{"compound": "BiTaSe4", "system": "2D sheet", "method": "rev-vdW-DF2", "computed band gap [eV]": 0.00}
{"compound": "IrCoGeSi", "space_group": "P2_1, #4", "method": "r²SCAN+rVV10", "remark": "doubtful: it includes the strain energy of another functional's geometry", "formation energy [eV/atom]": -0.27}
{"compound": "ZnSiN2", "space_group": "P3m1, #156", "system": "(11-20)-oriented surface, 4.6 Å film", "method": "optB88-vdW", "ionization potential [eV]": 5.80}
{"compound": "Mg2Zn2S3Se", "space_group": "P3m1, #156", "system": "under +1.6% of biaxial strain in the (0001) plane (on the ordered crystal's own axes)", "method": "PBEsol", "lattice constant a [Å]": 4.007, "lattice constant c [Å]": 12.70}
{"compound": "LaB5P", "space_group": "P4mm, #99", "system": "(110)-oriented surface, 8.9 Å film", "method": "PBE", "work function [eV]": 3.93}
{"compound": "Cd2P3I", "space_group": "C2/c, #15", "system": "(001)-oriented surface, 7.4 Å film", "method": "r2SCAN", "remark": "doubtful: a missing or small moment may come from starting with too little spin, or none", "ionization potential [eV]": 4.91}
{"compound": "Cr5P4I4", "space_group": "P3m1, #156", "system": "substitutional sulfur on the iodine site (3-fold site), 1 in 8", "method": "PBEsol", "density of states within about 0.4 eV of the Fermi level [states/eV per atom]": 0.376, "spin polarisation near the Fermi level [%]": 32.89, "net spin moment of the cell [μB]": 24.44, "largest spin moment on one atom [μB]": 2.408}
{"compound": "NiGe", "system": "(010) film, about 10 Å thick, with Co for the outermost Ni", "method": "PBE", "density of states within about 0.2 eV of the Fermi level [states/eV per atom]": 0.572, "spin polarisation near the Fermi level [%]": -32.77, "largest spin moment on one atom [μB]": 0.705}
{"compound": "Al8P7As", "space_group": "R3m, #160", "system": "neutral vacant aluminum site (site 2 of 8), 48-atom cell", "method": "vdW-DF2", "remark": "doubtful: the moment doesn't fit the electron count, so bands are partly filled on this k-mesh", "computed widest gap near the Fermi level [eV]": 1.183, "computed gap between filled and empty levels [eV]": 0.000}
{"compound": "H4PF", "space_group": "P6_3mc, #186", "system": "substitutional selenium on the fluorine site, 1 in 6", "method": "r2SCAN", "substitution energy [eV]": 4.87}
{"compound": "W3Fe3Ge2", "space_group": "Pmmm", "method": "rSCAN", "magnetic moment [μB/atom]": 0.89}
{"compound": "orthorhombic BiVO4", "system": "neutral vacant oxygen site (2-fold site), 48-atom cell", "method": "PBE", "net spin moment of the cell [μB]": 2, "largest spin moment on one atom [μB]": 0.638}
{"compound": "Nb", "method": "PBEsol", "lattice constant a [Å]": 3.269, "density [g/cm³]": 8.829, "mean distance to the nearest neighbour [Å]": 2.831, "shortest distance between two atoms [Å]": 2.831, "measured": "a = 3.3 Å (293 K, X-ray diffraction), density = 8.57 g/cm³ (bc cubic, 293 K)"}
{"compound": "beta-Zn2V2O7", "space_group": "C2/m, #12", "system": "(110)-oriented surface, 10.1 Å film", "method": "LDA+U", "computed band gap [eV]": 2.61}
{"compound": "InGaSSe", "space_group": "P-3m1, #164", "system": "2D sheet, 3 layers", "method": "HSEsol", "computed smallest direct gap [eV]": 1.792}
{"compound": "MnP-type CrP", "system": "(100)-oriented surface, 10.7 Å film", "method": "LDA", "remark": "doubtful", "work function [eV]": 5.08}
{"compound": "InAlSb2", "space_group": "I-42d, #122", "system": "substitutional tin on the antimony site, 1 in 16", "method": "HSE06", "remark": "doubtful", "net spin moment of the cell [μB]": 1}
{"compound": "InGaN2", "space_group": "P3m1, #156", "system": "(11-20)-oriented surface, 8.4 Å film", "method": "HSE06@PBE", "electron affinity [eV]": 4.44}
{"compound": "Ru3Pt", "space_group": "Pm-3m, #221", "system": "(111)-oriented surface, 4.4 Å film", "method": "PBEsol", "density of states within about 0.2 eV of the Fermi level [states/eV per atom]": 1.498}
{"compound": "Au3PS3", "space_group": "R3c, #161", "method": "PBEsol", "mean electronic relative permittivity": 10.51, "long-wavelength refractive index (mean over directions)": 3.241}
{"compound": "PtAsBr", "space_group": "P3m1, #156", "system": "2D sheet, 4 layers", "method": "optB88-vdW", "remark": "doubtful", "work function [eV]": 5.57}
{"compound": "ZrTiSe3S", "space_group": "Amm2, #38", "method": "PBEsol", "mean distance from Se to its 3 nearest neighbours [Å]": 2.591}
{"compound": "CoNiGeSi", "space_group": "Pmc2_1, #26", "system": "(010)-oriented surface, 5.8 Å film", "method": "RPBE", "density of states within about 0.2 eV of the Fermi level [states/eV per atom]": 0.496}
{"compound": "La4HfTi3O14", "space_group": "R-3m, #166", "method": "PW91", "volume [Å³/atom]": 13.5}
{"compound": "Ti3C2Si", "space_group": "P63/mmc", "method": "LDA", "density of states within about 0.4 eV of the Fermi level [states/eV per atom]": 0.312}
{"compound": "ZrTiNbN3", "space_group": "Imm2", "system": "(010) surface, 8.9 Å film", "method": "PBE", "computed band gap [eV]": 0.00}
{"compound": "WN", "space_group": "P6_3mc, #186", "method": "rev-vdW-DF2", "density of states within about 0.4 eV of the Fermi level [states/eV per atom]": 0.654}
{"compound": "PbGe11", "space_group": "P3m1", "system": "neutral Ge vacancy (site 5 of 11), 48-atom cell", "method": "PBE", "density of states within about 0.4 eV of the Fermi level [states/eV per atom]": 0.159}
{"compound": "Cu5Zn2", "space_group": "R-3m, #166", "method": "PET-OMat-S (machine-learned potential)", "elastic constant C44 [GPa]": 36.73}
{"compound": "SiGe", "space_group": "Imm2, #44", "method": "HSE03", "computed smallest direct gap [eV]": 1.596}
{"compound": "MoReS2Te2", "space_group": "Cm, #8", "system": "2D sheet, 1 layer", "method": "PBE+D3(BJ)", "mean distance to the nearest neighbour [Å]": 2.489, "height between the outermost atoms [Å]": 3.942, "lattice constant a [Å]": 3.231, "lattice constant b [Å]": 5.679}
{"compound": "LiGaTe2", "space_group": "R3m, #160", "system": "neutral vacant tellurium site (next to 1 Ga and 3 Li), 28-atom cell, from the pure elements", "method": "AM05", "remark": "doubtful: it includes the strain energy of another functional's geometry", "formation energy [eV]": 0.58}